Simulation summary

Hf on Ru's site in amorphous Ru70Ta30, mean over sites / r2SCAN meta-GGA (remark: not checked against measurements; a learned potential made the glass; only 2 sites gave a value; sites were chosen for an easy hop of the host's atom) / migration barrier into a neighboring Ru vacancy 0.29 eV
Au substituting for Ru in amorphous Ru72B28, site average / RPBE on r2SCAN geometries (remark: not checked against measurements; a learned potential made the glass; some hops end in hardly any well; sites were chosen for an easy hop of the host's atom) / migration barrier into a neighboring Ru vacancy 0.47 eV